DFT results

r2SCAN gives wurtzite CdSe (applied [11-20]–[0001] shear of +2.25%) a mean electron effective mass of 0.10 m_e. In experiments on unstrained CdSe (wurtzite, P63mc), the electron mass is 0.13 m_e (300 K).